DFT results

* VPd6Au5 (Cmmm): r²SCAN largest spin moment within a sphere 1.82 μB
* MoF3 (Pm-3m, No. 221): r²SCAN+U largest spin moment within a sphere 1.74 μB; vs lab value: MoF3 (rhombohedral VF3 type, R-3c): ordered moment = 3 μB (for Mo, approximate, neutron diffraction)